Calculated properties

When the (11-20) surface of TiBiSe2 (P-6m2) (7.0 Å film) is calculated with BEEF-vdW (remark: doubtful: it includes the strain energy of another functional's geometry), the γ<sub>surf</sub> is 0.57 J m-2.
When BrCl<sub>2</sub>LiMg(010) surface (P2<sub>1</sub>/m) (7.5 Å film) is calculated with WC (remark: doubtful: it includes the strain energy of another functional's geometry), the γ<sub>surf</sub> is 0.36 J m-2.
When the (001) surface of V2MoAu (P4/nmm) (12.3 Å film) is calculated with BEEF-vdW (remark: doubtful: it includes the strain energy of another functional's geometry), the γ<sub>surf</sub> is 1.00 J m-2.
When Pt<sub>3</sub>S<sub>2</sub>Se<sub>2</sub>Te<sub>2</sub>(110) surface (C2/m) (11.0 Å film) is calculated with DFT (PBEsol), the γ<sub>surf</sub> is 0.85 J m-2.
We ran r2SCAN meta-GGA on the (110) surface of Nb4VMn5 (P4/mmm) (8.5 Å film) (remark: doubtful) and found that its γ<sub>surf</sub> is 2.15 J m-2.
When Ge<sub>6</sub>Ta<sub>2</sub>Ti(001) surface (C222) (13.5 Å film) is calculated with HSE06 hybrid DFT (remark: doubtful: it includes the strain energy of another functional's geometry), the γ<sub>surf</sub> is 2.19 J m-2.
We ran DFT-LDA on AgNi<sub>2</sub>Si(110) surface (P4/mmm) (5.8 Å film) (remark: doubtful: it includes the strain energy of another functional's geometry) and found that its γ<sub>surf</sub> is 1.77 J m-2.
When Ba<sub>2</sub>Bi<sub>2</sub>S<sub>5</sub>(110) surface (C2/m) (9.7 Å film) is calculated with r2SCAN meta-GGA, the γ<sub>surf</sub> is 0.37 J m-2.
When Cd<sub>5</sub>OS<sub>4</sub>(100) surface (I-4m2) (6.1 Å film) is calculated with DFT (PBEsol) (remark: doubtful: the cells may differ in a second way, such as a distortion that only some of them made, so their differences needn't come from the stated change), the γ<sub>surf</sub> is 0.50 J m-2.
We ran BLYP on hexagonal H<sub>3</sub>LaO<sub>3</sub>(0001) surface (P6<sub>3</sub>/m) (9.5 Å film) (remark: doubtful: it includes the strain energy of another functional's geometry) and found that its γ<sub>surf</sub> is 0.52 J m-2.
When S<sub>2</sub>SeTe<sub>2</sub>Zn<sub>5</sub>(11-20) surface (R3m) (4.0 Å film) is calculated with HSE06 hybrid DFT, the γ<sub>surf</sub> is 0.18 J m-2.
We ran DFT-LDA on Al<sub>2</sub>AsP(100) surface (Pca2<sub>1</sub>) (13.6 Å film) (remark: doubtful: it includes the strain energy of another functional's geometry) and found that its γ<sub>surf</sub> is 0.78 J m-2.